Calculated properties

* SiF₂* → SiF* + F* on Si-terminated HfSi(210) (b < c < a): RPBE//rev-vdW-DF2 (remark: not checked against measurements) ΔE of reaction with adsorbates at infinite separation 0.00 eV
* amorphous oxide with a metal composition of In:Ga:Zn = 1:2:1, Ga atom (neighbours O at 1.87, 1.90 and 1.92 Å; H at 1.57 Å; nearest metal Zn at 3.00 Å; 1.57 Å from the defect) at an O vacancy holding one H (charge +1; as H on metal; the missing O was bonded to 2 Ga and 1 Zn; nearest metals Ga at 1.6 Å, Zn at 2.6 Å, Ga at 2.7 Å, Ga at 2.9 Å and Ga at 3.1 Å): HSE06 ΔSCF on r²SCAN geometries (remark: not checked against measurements; a learned potential made the glass; without the cell's charged background, about 0.2 eV higher per unit of positive charge) Ga 2p XPS binding energy shift vs. the mean over Ga atoms in the defect-free film 0.32 eV
* a single Mn adatom at a close-packed step of Pt(100): transition-state theory on r²SCAN+rVV10 (remark: this method missed its lab check on barriers) step-edge diffusion hop rate per path along the lower side of the step at 25 °C 1000 s⁻¹, step-edge diffusion hop rate per path along the lower side of the step at 100 °C 89000 s⁻¹, step-edge diffusion hop rate per path along the lower side of the step at 250 °C 1.5e+07 s⁻¹, step-edge diffusion hop rate per path along the lower side of the step at 400 °C 2.5e+08 s⁻¹
* Ge segregant at the Ta-terminated Cu(111)/WC-type TaN(0001) coincidence interface, 1 solute per 0.66 nm², 4:3 surface unit cell match, twist angle 30°, TaN strain -0.6% and -0.6%: DFT (PBEsol) (remark: the same calculation in r2SCAN missed its lab check; an idealized interface, with no sites tried inside the TaN; the conductor would break within itself first) ΔW_sep per solute atom (Rice-Wang), solute on the TaN fracture surface, negative for embrittlement -0.50 eV
* gas-phase dissociation GaMe2(hmds) → GaMe2 + hmds, hmds: bis(trimethylsilyl)amido: ωB97M-V//ωB97X-D3(BJ) (remark: not checked against measurements) 0 K bond dissociation energy 4.15 eV
* hydroxyl-covered anatase TiO₂(001) with a terminal OH density of 4.7 × 10¹⁴ cm⁻², Mo atom (bonded to 2 O and 2 Cl, and to O of the surface) of intact adsorbed MoO2Cl2, θ = 0.78 nm⁻²: r²SCAN on r²SCAN+rVV10 geometries (remark: the real surface's full reconstruction is left out) Mo Bader charge (ground state) 2.57 e
* clean Ru(0001) surface, band of the rock of CH3 bonded to N (mixed with the antisymmetric N-C stretch of CH3 bonded to N; the 3rd highest in wavenumber of 3 such; 2 modes per cell) at the reacting site before the step SiMe3* → SiMe2* + Me* (earlier: SiMe3(NMe2) dissociates at its bond to NMe2), 1.0 nm² per periodic cell: rev-vdW-DF2 (remark: such values missed their lab check in r2SCAN+rVV10) intensity-weighted band center in the harmonic approximation 1022 cm^-1
* Nd/Al co-doped BaTiO₃ perovskite (3 Nd replacing Ba and 3 Al replacing Ti per 8 f.u.), SQS, no configurational averaging, zero stress, space group: P1, pseudocubic axes: a ≤ b ≤ c: PBEsol on r²SCAN+rVV10 geometries (remark: not checked against measurements) mean Born effective charge Z*aa of Ba 2.90 e, average Born effective charge of Ba along the b axis 2.85 e, mean cc component of the Born effective charge tensor of Ba 2.86 e, mean Born effective charge Z*aa of Nd 4.04 e, average Born effective charge of Nd along the b axis 4.29 e, mean cc component of the Born effective charge tensor of Nd 4.31 e
* α-In₂Se₃-structured In₂Te₃ bilayer, back to back with the fourfold sides outermost, AbBcA BaCcB → AbBcA CbAaC sliding, stacking listed bottom to top, anions in uppercase: DFT-LDA (remark: not checked against measurements; a layer's own planes slip at some shifts, so it may keep its form only by symmetry; the LDA lacks long-range dispersion) binding energy between the layers 14.41 meV/Å²
* Hf1 O4 Zr1 (Pc, No. 7), strontium-on-hafnium substitution paired with an yttrium-on-hafnium substitution (Sr_Hf–Y_Hf), polar orthorhombic phase, Hf and Zr in alternate (001) planes, charge 0, spin 1/2, about C1 symmetry, nucleus: Y with 8 O at 2.11 to 2.53 Å, part of the defect, 4.35 Å from the atom with the most spin: hybrid DFT (HSE06) (remark: a lower, rearranged state exists) N↑ − N↓ in the atom's Voronoi cell 0.001 electrons, net p-electron spin within the atom's projector augmented-wave sphere 0.001 electrons
* orthorhombic Ni2 Si1 (Pnma, No. 62), Ge impurity, chemical potentials bounded by the elemental phases or spontaneous vacancy formation, competing compounds not considered: PBEsol on r²SCAN geometries (remark: the same calculation in r2SCAN missed its lab check) equilibrium Ea for Ni-vacancy-assisted diffusion from the ground-state site, Ni-rich 5.54 eV, equilibrium Ea for Ni-vacancy-assisted diffusion from the ground-state site, Si-rich 1.80 eV
* zinc-blende GaP, copper-on-gallium substitution (Cu_Ga), charge 0, spin 1, about C3v symmetry, nucleus: P with 4 Ga at 2.36 to 2.37 Å, 5.98 Å from the atom with the most spin, mean of 3 alike: DD-PBE0 on HSE06 geometries (remark: sensitive to the k-mesh; the isotropic part lacks core polarization) ³¹P Fermi contact hyperfine constant 5.24 MHz, ³¹P dipolar HFC A_dip (A∥ = A_iso + 2A_dip) 4.29 MHz
* MgZnO2 (Pmc21) with Sb on 12.5% of the Mg sites (2.6×10²¹ cm⁻³), ordered alloy, periodic array of neutral dopants, at the undoped r2SCAN lattice, site symmetry m, no spin-orbit coupling: LAK on r²SCAN geometries (remark: not checked against measurements; the host is distorted throughout the cell; another form is close in energy, and other methods may prefer it; one dopant per cell can't show mixed charge states) host-band free-carrier count per dopant 0.00
* amorphous In-Zn oxide (In:Zn = 1:3), O atom (bonded to 1 In and 2 Zn; to 2 In and 2 Zn without the defect; 2.80 Å from the defect) at an O vacancy holding one H (charge -1; as H on metal; the missing O was bonded to 3 In and 1 Zn; nearest metals Zn at 1.8 Å, In at 1.9 Å, Zn at 2.0 Å, In at 2.8 Å and In at 3.7 Å): HSE06 on r²SCAN geometries (remark: such values missed their lab check; a learned potential made the glass; it may ionize in a larger cell; metals trap two of the electrons, and in HSE06 such forms are almost never as stable as charge +1; includes a lasting rearrangement of the glass) oxygen-17 quadrupolar coupling C_Q 4.12 MHz
* RuSi (Pm-3m), Os migration by the vacancy mechanism, starting from Os on Si's site and a vacancy of Si, whose lowest pair has Os moved to Ru's site, rich limits set by the pure elements or spontaneous vacancies, ignoring other compounds: optB86b-vdW on r²SCAN geometries (remark: the same calculation in r2SCAN missed its lab check; may not be converged with the cell's size; diffusion in real samples may be far faster) Ru-rich activation energy for diffusion via equilibrium vacancies 1.12 eV, Si-rich activation energy for diffusion via equilibrium vacancies 1.72 eV
* tetragonal Al1 In1 P2 (P4̄m2, No. 115), nickel-on-aluminum substitution (Ni_Al), under the most favourable growth conditions for the dopant, Δμ_Ni = -0.66 eV and Δμ_Al = -1.19 eV relative to the elemental phases: r²SCAN with HSE06 band edges (remark: not converged with the cell's size; the defect may not keep this charge in a larger cell; not checked against measurements) charge-state +2 formation energy (EF at the VB maximum) 1.84 eV
* amorphous oxide with a metal composition of In:Ga:Zn = 2:1:3, Zn atom (bonded to 4 O; 3.58 Å from the defect) at interstitial H (charge +1; as a hydroxyl; nearest metals Zn at 2.4 Å, Zn at 2.5 Å, In at 2.5 Å, Ga at 2.7 Å and In at 2.7 Å): DFT (r2SCAN) (remark: such values missed their lab check; a learned potential made the glass; includes a lasting rearrangement of the glass) zinc-67 quadrupolar coupling C_Q 12.2 MHz, ηQ 0.34
* ZrHF₃···GeH₃F product complex formed by gas-phase ligand exchange between ZrF₄ and GeH₄, singlet state: ωB97M-V//ωB97X-D3(BJ) (remark: not checked against measurements) ΔH(298 K) relative to separated reactants 102.0 kJ/mol
* an intermediate of the gas-phase silylation Ir(acac)(CO)2 + Si2Cl6 → Ir(SiCl3)(CO)2 + SiCl3OC(CH3)(CHC(CH3)(O)), singlet, whose only reacting bonds are the old Ir-O and the new Ir-Si, off the path; acac: acetylacetonate: ωB97X-D3(BJ) Si-O internuclear distance for the bond formed in going from reactants to products 2.98 Å, MBO of the Si–O bond that forms in the reaction 0.05
* cubic Y2O3 (Ia-3), Al on Y's site next to a vacancy of O, charge -1, spin 1/2, on the Y site with 6 O at a mean 2.28 Å, about C1 symmetry, nucleus: O with 1 Al at 1.80 Å and 3 Y at 2.30 to 2.39 Å, 4.39 Å from the atom with the most spin: hybrid DFT (HSE06) (remark: the sign means little, as η is near 1) e²qQ/h for ¹⁷O -0.87 MHz, quadrupolar asymmetry parameter ηQ 1
* a-In-Ga-O (cation ratio In:Ga = 1:1), In atom (bonded to 5 O; 3.62 Å from the defect) at interstitial H (charge +1; as a hydroxyl; nearest metals Ga at 2.5 Å, In at 2.6 Å, Ga at 2.6 Å, Ga at 2.7 Å and In at 2.8 Å): LAK on r²SCAN geometries (remark: such values missed their lab check, which had only other elements; a learned potential made the glass; includes a lasting rearrangement of the glass) QCC C_Q for In-115 172 MHz
* Ta2C (P-3m1), Sb migration by the vacancy mechanism, on Ta's site, paired with a vacancy of Ta: DFT (r2SCAN) (remark: not checked against measurements) vacancy–solute binding energy, positive for attraction 2.20 eV
* Pt at the Σ17 (530)[001] symmetrical tilt grain boundary in body-centred cubic Mo, solute on the Mo site 2.6 Å away from the interface plane, boundary area of 0.87 nm² per solute atom: DFT (r2SCAN) (remark: this method missed its lab check) ΔE_seg (bulk Mo substitutional reference, negative = exothermic segregation) -0.48 eV
* 5-fold site on the ScF₃(100) surface, ligand transfer F* + AlCl(CH3)2 → Cl* + AlF(CH3)2, which hands Cl to a top Sc atom (originally bonded to 5 F; already with 2 Cl in place of as many F), 1.62 nm² slab cell: ωB97M-V//r²SCAN+rVV10 (remark: r2SCAN+rVV10 missed its lab check on barriers; a lower path may exist; other bonds change too; the barrier may be largely the molecule's release from another site) barrier height measured from the adsorbed state 1.65 eV, energy of the transition state relative to the isolated reactants -0.72 eV, activation energy of the reverse reaction, measured from the adsorbed products 0.84 eV, overall barrier height with desorption, max(Ej − Ei) for state j after state i 2.06 eV
* amorphous oxide with a metal composition of In:Ga:Zn = 2:1:1, O atom (bonded to 3 In; 3.14 Å from the defect) at an O vacancy with one H 3.4 Å away (charge -1; as H on metal; the missing O was bonded to 3 In and 1 Zn; the metals nearest to the vacant site are Ga at 1.6 Å, In at 1.7 Å, In at 2.4 Å, Zn at 3.0 Å and In at 3.6 Å): LAK on r²SCAN geometries (remark: such values missed their lab check; a learned potential made the glass; metals trap two of the electrons, and in HSE06 such forms are almost never as stable as charge +1) oxygen-17 quadrupolar coupling C_Q 3.60 MHz
* cubic BAs (F-43m), Fe on B's site, in its lowest form at each charge: DD-r²SCAN (remark: not checked against measurements) lowest principal value of the force dipole tensor at defect charge q = -1, Fermi level at the top of the valence band (positive when it dilates the crystal) 12.6 eV, elastic dipole P_mid (intermediate eigenvalue, positive for outward expansion of the crystal), charge -1, EF = VBM 12.6 eV, largest eigenvalue of the defect force-dipole tensor at charge -1, with the Fermi level at the valence band edge (positive when the defect expands the lattice) 15.1 eV
* gaseous Ga(SiCl3)Cl2, name: dichloro(trichlorosilyl)gallium: binary-encounter-Bethe (BEB) theory on G0W0 levels//ωB97X-D3(BJ) (remark: this method missed its lab check) peak electron-impact total ionization cross section (TICS) 21.7 Å²
* a-In-Zn-O (cation ratio In:Zn = 2:1), In atom (bonded to 6 O; 3.32 Å from the defect) at interstitial H (charge -1; as H on metal; nearest metals Zn at 1.7 Å, In at 1.9 Å, In at 2.7 Å, In at 3.1 Å and In at 3.2 Å): HSE06 on r²SCAN geometries (remark: such values missed their lab check, which had only other elements; a learned potential made the glass; usually not the lowest form at this charge) QCC C_Q for In-115 264 MHz
* corundum (Al₂O₃), calcium-on-aluminum substitution paired with a gallium-on-aluminum substitution (Ca_Al–Ga_Al), charge -1, atom: Ca with 6 O at 2.08 to 2.29 Å, part of the defect: r²SCAN ΔSCF (remark: such values missed their lab check, which had only other elements) Ca 2p XPS chemical shift vs. Ca on the Al site (q = -1) 0.03 eV, Ca 2p initial-state CLS vs. Ca_Al (q = -1) 0.02 eV, final-state contribution to the Ca 2p core-level shift relative to Ca on the Al site in charge state -1 0.01 eV
* clean InP(110) surface, reaction As (adatom) + P (top layer) → As (top layer) + P (adatom) (an adatom's exchange into the top layer), in-plane supercell area 1.47 nm²: RPBE//r²SCAN+rVV10 (remark: not checked against measurements) reaction barrier 0.68 eV, ΔE‡_rev 0.52 eV
* wet-etch reaction in which aqueous OH⁻ breaks the Si-Si bond of silicon modeled as a Si(SiH₃)(OH)₂-SiH₃ cluster, 2 additional explicit H₂O, etchant at 1 mol L⁻¹, associative reaction path: ωB97M-V/C-PCM//B3LYP-D4 (remark: this method missed its lab check) free energy of the pre-reaction complex with respect to the isolated reactants at 25 °C -33.0 kJ/mol, G_rel of the 1st TS (forming Si–O bond, 25 °C, zero at separated reactants) 11.3 kJ/mol, G(first intermediate, adduct) − G(separated reactants) at 25 °C -9.6 kJ/mol, Gibbs free energy of TS2 (Si–Si bond cleavage) relative to the separated reactants at 25 °C -10.8 kJ/mol, G(INT2) − G(separated reactants) at 25 °C (bond broken, new group on the center) -46.7 kJ/mol, Gibbs energy ΔG of transition state 3 (hydrogen transfer step) with respect to infinitely separated reactants at 25 °C -43.6 kJ/mol
* reactant complex of the gas-phase abstraction Ni(tmeda)Cl2 + O → Ni(CH3N(CH2)CH2CH2N(CH3)CH3)Cl2 + OH, triplet; tmeda: tetramethylethylenediamine: r²SCAN-D4//ωB97X-D3(BJ) (remark: not checked against measurements; spin-contaminated) ΔH(298 K) relative to separated reactants -164.5 kJ/mol